DFT results

Crystal & Case & Method & Remark & Result \\
\hline
the reaction MoI* + H* → Mo* + HI* on Mo/N-terminated β-Mo2N(001) & - & harmonic transition-state theory on rev-vdW-DF2 & this method missed its lab check on barriers; only an estimate, as no saddle converged & log₁₀(k$_{1}$/s⁻¹), forward step, per site with θ = 1 for each adsorbed reactant, T = 200 °C -11.3; log₁₀(k$_{1}$/s⁻¹), forward step, per site with θ = 1 for each adsorbed reactant, T = 300 °C -7.0; log₁₀(k$_{1}$/s⁻¹), forward step, per site with θ = 1 for each adsorbed reactant, T = 400 °C -4.0; lg(k$_{rev}$/s⁻¹) at 300 °C, site-normalised, unit coverages 11.4 \\
gas-phase dissociative ionization e⁻ + IrCp(NH3) → IrCp + NH3⁺ + 2 e⁻ & - & ωB97M-V//ωB97X-D3(BJ) & not checked against measurements & 0 K thermochemical threshold energy 11.70 eV \\
Ge-Ge bond-breaking attack of OH⁻(aq) on the GeH$_{2}$(GeH$_{3}$)-GeH$_{3}$ cluster model of germanium & 3 additional explicit water molecules, 1 M etchant, direct pathway without adduct formation & LC-ωPBE-D3(BJ)/SMD//B3LYP-D4 & this method missed its lab check & reactant-complex free energy at 25 °C, referenced to the free reactants 33.4 kJ mol⁻¹; relative Gibbs energy ΔG of the intermediate (bond cleaved, incoming group bound to the central atom, 25 °C, separated reactants as zero) 102.3 kJ mol⁻¹; free energy of the hydrogen-transfer transition state TS2 with respect to the isolated reactants at 25 °C 120.1 kJ mol⁻¹; product-complex free energy at 25 °C, referenced to the free reactants 38.2 kJ mol⁻¹ \\
gaseous CoF3⁻ & anion of: cobalt trifluoride & ωB97M-V//ωB97X-D3(BJ) & - & 2S+1 (ground state) 4 \\
a-In–Ga–Zn–O with cation ratio In:Ga:Zn = 1:1:2 & Ga atom (bonded to 4 O; 3.90 Å from the defect) at interstitial H (charge -1; as H on metal; nearest metals Zn at 1.7 Å, In at 1.9 Å, Zn at 2.7 Å, Ga at 2.9 Å and Zn at 3.4 Å) & r²SCAN & not checked against measurements; a learned potential made the glass; usually not the lowest form at this charge; includes a lasting rearrangement of the glass; without the cell's charged background, about 0.2 eV higher per unit of positive charge; with the core hole its sign may differ & initial-state gallium 1s core-electron binding energy minus its mean value in the film without defects 0.38 eV; initial-state Ga 1s core-level shift (CLS) from the same atom's binding energy in the pristine structure 0.04 eV \\
HF-induced scission of the Si–O linkage of Si(OH)$_{3}$-OH in the aqueous phase & no further explicit waters, etchant at 1 mol/L, associative path & PBE0-D3(BJ)/SMD//B3LYP-D4 & this method missed its lab check & activation free energy at 25 °C (largest rise from the reactants or any earlier minimum) 96.3 kJ mol⁻¹; per-bond log10 TST rate (rate in s⁻¹) for 1 M etchant at T = 25 °C -4.1 \\
Tl-1212 TlSr$_{2}$CaCu$_{2}$O$_{7}$ & r2SCAN-relaxed structure & PBEsol + Boltzmann transport with a constant mean free path & not checked against measurements & transverse Lorentz-force magnetoresistance Δρ/ρ (mean over three axes, B × MFP = 100 T nm) 0.71 %; transverse Lorentz-force magnetoresistance Δρ/ρ (mean over three axes, B × MFP = 1000 T nm) 33 %; longitudinal orbital MR (three-axis average, field × mean free path = 100 T nm) 0.16 %; longitudinal orbital MR (three-axis average, field × mean free path = 1000 T nm) 7.2 % \\
anatase (TiO$_{2}$) & N$_{O}$ center, charge +2, spin 1/2, about Cs symmetry, nucleus: O with 3 Ti at 1.90 to 1.98 Å, 2.69 Å from the atom with the most spin, mean of 2 alike & HSE & this charge is never the stable one & ¹⁷O Fermi contact term -4.71 MHz; axial component of the ¹⁷O hyperfine tensor, (A∥ − A$_{iso}$)/2 -2.83 MHz; C$_{Q}$(¹⁷O) -1.03 MHz; asymmetry parameter η 0.84; Voronoi atomic spin population ρ 0.016 electrons; local s-channel spin population (PAW-sphere projection) 0.001 electrons \\